LaSCl (space group P21/c)
functional: r²SCAN+rVV10
mass density: 4.01 g/cc
energy above the lowest-energy combination of other phases: 11 meV per atom
E_coh: 5.55 eV per atom
observed: LaSCl (orthorhombic, α-CeSI type, Pbca): density = 4.16 g/cm³ (X-ray density, X-ray powder diffraction)